SrCaO2 [R-3m] by mTASK => conduction-band effective mass 0.55 m₀
ordered Rb0.5K0.5ZnSb [P-3m1, trigonal] by DFT-PBEsol => conduction-band effective mass 0.05 m₀
Ag2Pb2Se3 [C2/m] by BLYP (remark: doubtful: it relaxed to a cell whose proportions differ from the given one's by over 8%) => conduction-band effective mass 0.17 m₀
ordered SrSiAs1.5P0.5 [C2, monoclinic] by DFT-PBEsol (remark: doubtful) => conduction-band effective mass 0.38 m₀
ordered Cs0.5K1.5AgAs [Pm, monoclinic] by HLE16 => conduction-band effective mass 0.36 m₀
barium magnesium oxide BaMgO2 [Pnma, orthorhombic] by DFT-PBEsol => conduction-band effective mass 0.55 m₀
ZnTiF6 (zinc fluorotitanate) [Fm-3m, cubic] by DFT-r2SCAN (remark: doubtful) => conduction-band effective mass 7.62 m₀
Mg3Hf3Ir3In2Ga [Imm2, orthorhombic] by DFT-PBEsol (remark: doubtful) => conduction-band effective mass 1.07 m₀
AgY2AsTe2 [I-4m2] by DFT-PBEsol => conduction-band effective mass 1.16 m₀
Hf2SnS4Se2 [Cm, monoclinic] by N12 => conduction-band effective mass 0.51 m₀
MgCu2SiS2TeSe [P1, triclinic] by EV93 => conduction-band effective mass 0.25 m₀
Rb2SeI4 [I4/mmm, tetragonal] by DFT-PBEsol => conduction-band effective mass 0.46 m₀
Hg3MgS2Se2 [Cmm2] by rSCAN => conduction-band effective mass 0.06 m₀
barium calcium gold arsenide BaCaAuAs [F-43m, cubic] by DFT-PBEsol => conduction-band effective mass 0.11 m₀
ordered KNa0.25Li0.75S0.5Se0.5 [Fmm2, orthorhombic] by vdW-DF-cx => conduction-band effective mass 0.29 m₀
ordered Hg0.25Mg0.75Se0.25Te0.75 [Amm2, orthorhombic] by MS0 => conduction-band effective mass 0.13 m₀
Ca4GeSe5 [I4, tetragonal] by DFT-PBEsol (remark: doubtful) => conduction-band effective mass 0.41 m₀
lanthanum yttrium thallium telluride LaYTl2Te4 [P2/m, monoclinic] by BEEF-vdW (remark: doubtful) => conduction-band effective mass 0.86 m₀
ScSbO3 [R3m, rhombohedral] by vdW-DF-C09 => conduction-band effective mass 0.54 m₀
Cs2YScS4 [P-3m1] by DFT-PBEsol => conduction-band effective mass 0.53 m₀
HgBe2SSe2 [P3m1, trigonal] by r2SCAN+D3(BJ)+SOC => conduction-band effective mass 0.18 m₀
La3Se2SF3 [R32, rhombohedral] by DFT-r2SCAN => conduction-band effective mass 0.41 m₀
yttrium scandium oxide YSc3O8 [Cm, monoclinic] by DFT (LDA) => conduction-band effective mass 1.51 m₀
CaCdC2N4 [R-3m, rhombohedral], superlattice with 1/1 periodicity by DFT-PBEsol (remark: doubtful) => conduction-band effective mass 0.68 m₀